SbB3P3As [Cm] / r2SCAN meta-GGA / ρ: 3.919 g cm⁻³ / avg. NN distance rNN: 2.017 angstrom / unit cell dimension a: 12.33 angstrom / b-axis length: 3.198 angstrom / c: 6.951 angstrom / cell angle beta (conventional cell): 95.17 degrees